- trinickel aluminide (Ni3Al) (P6_3/mmc), (10-10)-oriented surface, 8.7 Å thin film: HSE06 magnetization M 0.41 μB/atom
- RhMn3Te8 (R-3m): PBEsol magnetization M 0.74 μB/atom